DFT results

Compound; System; Method; Result
BCl(OH)₂ + H₂O → B(OH)₃ + HCl TS (protolysis, gas phase); singlet pathway; ωB97X-D3(BJ); "H-Cl distance (forming bond) 1.75 Å; H-Cl Mayer bond order (forming bond) 0.36"
reaction intermediate for the protolytic cleavage GeCl(NH₂)₃ + NH₃ → Ge(NH₂)₄ + HCl (gas phase); 2S + 1 = 1, sole reacting bonds: old H-N, new Ge-N; ωB97X-D3(BJ); "H-Cl distance (bond that the reaction forms) 1.90 Å; H-Cl Mayer bond order (bond that the reaction forms) 0.32"
prereaction adduct in the vapor-phase silylation IrCl₃ + SiH₂Cl₂ → Ir(SiHCl₂)Cl₂ + HCl; triplet electronic state; ωB97X-D3(BJ); "H-Cl distance (bond that the reaction forms) 2.62 Å; H-Cl Mayer bond order (bond that the reaction forms) 0.00"
activated complex in the gas-phase protolytic reaction RuCl₄ + HN(CH₃)₂ → Ru(N(CH₃)₂)Cl₃ + HCl; singlet pathway; ωB97X-D3(BJ); "H-Cl distance (forming bond) 1.35 Å; H-Cl Mayer bond order (forming bond) 0.81"
the transition state of the gas-phase silylation Ni(tmeda)Cl2 + SiHCl3 → Ni(SiCl3)(tmeda)Cl + HCl; "triplet path; tmeda: tetramethylethylenediamine"; ωB97X-V; "H-Cl distance (forming bond) 1.43 Å; H-Cl Mayer bond order (forming bond) 0.58"
the transition state of the gas-phase protolysis Ti(OH)Cl3 + H2O → Ti(OH)2Cl2 + HCl; singlet path; ωB97X-D3(BJ); "H-Cl distance (forming bond) 1.48 Å; H-Cl Mayer bond order (forming bond) 0.59"
pre-reaction complex of the gas-phase protolysis MoCl₄F + HF → MoCl₃F₂ + HCl; doublet spin state; ωB97X-D3(BJ); "H-Cl distance (bond that the reaction forms) 2.44 Å; H-Cl Mayer bond order (bond that the reaction forms) 0.05"
gas-phase addition Mo((CH3)3CN)2Cl2 + HCl → Mo((CH3)3CNH)((CH3)3CN)Cl3; -; ωB97X-D3(BJ); "H-Cl distance (broken bond, in the product) 3.63 Å; H-Cl Mayer bond order (broken bond, in the product) 0.00; Mo-Cl distance (new bond in the product) 2.37 Å; Mo-Cl Mayer bond order (new bond in the product) 1.02; H-N distance (new bond in the product) 1.01 Å; H-N Mayer bond order (new bond in the product) 0.95"
GeCl₄ + CH₃CH₂OH → GeCl₃OCH₂CH₃ + HCl TS (protolysis, gas phase); singlet pathway; ωB97X-D3(BJ); "H-Cl distance (forming bond) 1.61 Å; H-Cl Mayer bond order (forming bond) 0.46"
pre-reaction complex of the gas-phase protolysis Sn(NH₂)Cl + NH₃ → Sn(NH₂)₂ + HCl; 2S+1 = 1; ωB97X-D3(BJ); "H-Cl distance (bond that the reaction forms) 2.77 Å; H-Cl Mayer bond order (bond that the reaction forms) 0.03"
Ta(CH₃O)₃Cl₂ + CH₃OH → Ta(CH₃O)₄Cl + HCl TS (protolysis, gas phase); singlet pathway; ωB97X-D3(BJ); "H-Cl distance (forming bond) 1.35 Å; H-Cl Mayer bond order (forming bond) 0.80"
activated complex in the gas-phase protolytic reaction HfCl₄ + CH₃CH(CH₃)OH → Hf(CH₃CH(CH₃)O)Cl₃ + HCl; singlet pathway; ωB97X-D3(BJ); "H-Cl distance (forming bond) 1.40 Å; H-Cl Mayer bond order (forming bond) 0.71"
TaCl₅ + CH₃CH₂OH → Ta(CH₃CH₂O)Cl₄ + HCl TS (protolysis, gas phase); singlet pathway; ωB97X-D3(BJ); "H-Cl distance (forming bond) 1.43 Å; H-Cl Mayer bond order (forming bond) 0.68"